Simulation summary

Task: estimate the DFT (PBEsol) result for a nanosheet of GaTe (in-plane εxx = εyy = +0.5%).
Answer: average nearest-neighbor distance ⟨dNN⟩ 2.547 Å, thickness between the outermost atoms 5.428 Å, distance from gallium to the closest atom in its first coordination shell 2.432 Å and first-shell Ga bond distance (max.) 2.684 Å

Q: What does HSE06 hybrid DFT give for a nanosheet of MoTe2 (in-plane εxx = εyy = +6%)?
A: The ionization energy is 5.4 eV.

Q: What does DFT (PBE) give for Pb3HgMgTe5 (R3m) (+0.8% uniaxial strain along [0001])?
A: The strain energy per atom is 0.248 meV atom⁻¹ and the uniaxial tensile stress (negative in compression) is 0.314 GPa.

Task: estimate the MACE-MPA-0 (machine-learned potential) result for ordered PbZr0.5Ti0.5O3 (Imm2, #44) (remark: without LO-TO splitting).
Answer: maximum zone-center phonon frequency (no LO-TO splitting) 759 1/cm

Q: What does PET-OMat-S+D3(BJ) (machine-learned potential) give for HfSi5N8 (I-4, #82) (remark: without LO-TO splitting)?
A: The maximum zone-center phonon frequency (no LO-TO splitting) is 958 1/cm.

Task: estimate the DFT (PBEsol) result for Al2Sc4InGaN8 (Cmmm).
Answer: length of lattice vector a 6.179 Å, unit-cell parameter b 8.846 Å, unit-cell parameter c 6.172 Å, density ρ 5.221 g/cm3 and average nearest-neighbor distance ⟨dNN⟩ 2.107 Å

Q: What does PBE0@PBE give for rutile SnO2 (P42/mnm) (+1.5% uniaxial strain along [001])?
A: The calculated lowest direct bandgap is 3.367 eV.
Experimentally, unstrained SnO2 (rutile, P42/mnm) has a band gap of 3.7 eV.

Q: What does MACE-MPA-0 (machine-learned potential) give for ordered Ga0.75Al0.25P (P3m1, #156)?
A: The atomic volume is 21 Å3/atom.

Task: estimate the DFT (PBEsol) result for ordered Ge1.5Si1.5N4 (R3, #146).
Answer: elastic-constant Debye temperature TD 769.3 K

Task: estimate the DFT (PBEsol) result for ordered InP0.5As0.25Sb0.25 (P-4m2, #115).
Answer: elastic constant C44 33.99 GPa, VRH Poisson's ratio 0.300, empirically estimated Vickers hardness 3.925 GPa, longitudinal sound speed in the polycrystalline material 4.154 km s⁻¹, transverse sound velocity vt of the polycrystalline aggregate 2.221 km s⁻¹ and elastic-constant Debye temperature TD 242.4 K

Q: What does DFT-LDA give for CoNi2RuSi4 (Pm, #6) (under 6 GPa pressure)?
A: The magnetic moment is 0.0 μ_B/atom.

Q: What does HSE06 hybrid DFT give for PTaO4 (Cmmm, #65) (ε_[010] = +1%, uniaxial)?
A: The calculated E_gap is 0.0 eV.